Computed values

lanthanum cerium hydride (LaCeH₆) [R3̄m] was studied in WC, where its DOS near E_F (about ±0.2 eV) equals 1.079 states/eV per atom, its spin polarization around the Fermi energy equals 98.48 % and its maximum local spin moment equals 0.877 μ_B.